Computed values

At the r2SCAN+rVV10 with HSE06 band edges level, 1L-zirconium nitride chloride/1L-germanium selenide (remark: unreliable, as it has next to no gap) shows a conduction band lineup (ZrNCl measured from GeSe) of -1.358 eV. According to DFT (r2SCAN), NbCo$_2$ on top of zinc oxide (0001) has a specific interfacial energy of -0.65 J/m².